With r2SCAN, we obtain for C40 titanium disilicide(0001) surface (4.4 Å film) an electron work function of 4.0 eV. In the lab, TiSi2 (Fddd) shows a work function of 3.95 eV.

Calculations on AgPdCa₄(110) surface in P4/mcc (10.4 Å film) with r2SCAN yield an electron work function of 2.8 eV.

Calculations on the (11-20) surface of InSnSb in R3m (8.5 Å film) with mBEEF yield an electron work function of 4.5 eV.

With HSE06, we obtain for AlAg₃(100) surface in C2/m (8.0 Å film) an electron work function of 4.2 eV.

Calculations on the (100) surface of NiSi in Pmmn (5.9 Å film) with LDA yield an electron work function of 5.0 eV. Experiment gives NiSi (Pnma) a work function of 4.84 eV (approximate value).

With HSE06, we obtain for PtMg₄Si₂(112̄0) surface in R3̄m (8.8 Å film) an electron work function of 4.0 eV.

Calculations on the (10-10) surface of LaScCu4 in P6/mmm (7.3 Å film) with PBEsol yield an electron work function of 3.9 eV.

With r2SCAN, we obtain for AlIn₂N₃(101̄0) surface in P3̄m1 (5.4 Å film) an electron work function of 5.1 eV.

Calculations on mitrofanovite Pt₃Te₄(112̄0) surface in R3̄m (8.0 Å film) with MS-B86bl yield an electron work function of 4.6 eV.

With vdW-DF3-opt2, we obtain for InAuPdY(110) surface in F4̄3m (9.6 Å film) an electron work function of 3.9 eV.

With r²SCAN+D3(BJ), we obtain for a free-standing 2D crystal of Pt₃Ta₂S₂Se₈ in C2/m (1 layer) an electron work function of 5.3 eV.

Calculations on Cu₂LuSi₂(100) surface in I4/mmm (7.7 Å film) with HSE06 yield an electron work function of 4.3 eV.